Computed values

[HSE06 on r2SCAN geometries] amorphous indium gallium oxide with an atomic In:Ga ratio of 1:2, Ga atom (neighbours O at 1.82, 1.84, 1.85 and 1.86 Å; nearest metal Ga at 2.97 Å; 6.5 Å from the defect) at an O vacancy holding one H (charge 0; as H on metal; the missing O was bonded to 2 In and 2 Ga; nearest metals Ga at 1.7 Å, Ga at 2.3 Å, In at 2.4 Å, In at 2.6 Å and Ga at 3.6 Å) (remark: not checked against measurements; a learned potential made the glass; it may ionize in a larger cell; this method's Ga and In couplings were 30 to 70% too small in two measured radicals; the isotropic part lacks core polarization; this form is never the stable one in HSE06): ⁶⁹Ga Fermi-contact hyperfine constant = 163 MHz, smallest-magnitude principal value of the ⁶⁹Ga hyperfine tensor = 158 MHz, principal ⁶⁹Ga HFCC (middle in magnitude) = 158 MHz, principal ⁶⁹Ga hyperfine coupling constant of largest magnitude = 173 MHz